cubic Hg4Ni4OF13 in No. 216
functional: DFT (r2SCAN)
least plasma energy over polarisations: 1.88 eV
ratio of the second-greatest to the greatest of the three principal plasma energies: 1
share of sunlight that a flat surface absorbs: 86 %
transmittance of daylight through a film 200 nm thick: 23 %
plasmonic quality −ε1/ε2 at 555 nm: 0.00
reflectance at 555 nm: 8 %

(110) tetragonal CrIrTeO6 surface in No. 102
functional: DFT (r2SCAN)
ionization potential: 6.0 eV

rhombohedral La5Ir2B6 (lanthanum iridium boride) in No. 166
functional: DFT (r2SCAN)
remark: the magnetic order is undecided
largest atomic moment: 0.04 μB
magnetisation: 0.02 T
size of the spin polarisation at Fermi level: 39 %

PbGdFeTiO6 in P21
functional: DFT (r2SCAN)
net magnetic moment: 0.0 μB per atom

ZrWO5 in P4/n
functional: r²SCAN+U
density: 6.02 g/cm³
energy above competing phases: 147 meV/atom

(010) orthorhombic BeSiS3 surface in No. 20
functional: r²SCAN+rVV10
surface energy: 0.5 J/m²

cubic Nb2O3F3 in No. 199
functional: r²SCAN+rVV10
shear modulus: 58 GPa
Young's modulus: 141 GPa

tetragonal La-Ru-Sn compound LaRu2Sn2 in No. 129
functional: DFT (r2SCAN)
formation energy: -0.4 eV per atom

NdBiBr in P4/nmm, (111) surface
functional: r²SCAN+rVV10
surface energy: 0.4 J/m²

monoclinic Sc2HfS5 (scandium hafnium sulfide) in No. 12, temperature: 300
functional: Boltzmann equation in r²SCAN+rVV10
mean lattice thermal conductivity at 300 K by the Boltzmann equation in r2SCAN: 6.31 W/(m K)
lattice thermal conductivity in r2SCAN with dispersion forces at 300 K in the worst direction: 3.31 W/(m K)
ratio of the lattice thermal conductivity in r2SCAN with dispersion forces at 300 K in the best direction to that in the worst: 2.9
mean width of the phonons, as a share of their frequency, in r2SCAN with dispersion forces at 300 K: 1.9 %
share of the lattice thermal conductivity that is tunnelling between modes at 300 K by the Boltzmann equation in r2SCAN: 3.00 %

tetragonal BaAu2O2 (barium gold oxide) in No. 139
functional: DFT (r2SCAN)
density: 5.85 g/cm³
energy above competing phases: 161 meV/atom
cohesive energy: 4.07 eV/atom

hexagonal LuTe (lutetium telluride) in No. 187
functional: r²SCAN+rVV10, from the Fermi surface
mean plasma frequency: 2.96 eV